* low-density amorphous InGaZnO4 (5.24 g/cm³), O atom (of a hydroxyl; neighbours Zn at 2.01 Å (which has 4 O), Zn at 2.06 Å (5 O), In at 2.45 Å (6 O); H at 0.975 Å; 0.98 Å from the defect) at interstitial H (charge -1; as a hydroxyl; nearest metals Ga at 2.4 Å, Zn at 2.5 Å, Zn at 2.5 Å, In at 2.6 Å and In at 3.1 Å): HSE06 on r²SCAN geometries (remark: such values missed their lab check; a learned potential made the glass; metals trap two of the electrons, and in HSE06 such forms are almost never as stable as charge +1; includes a lasting rearrangement of the glass) NQCC C_Q for ¹⁷O -6.06 MHz, quadrupolar asymmetry parameter ηQ 0.01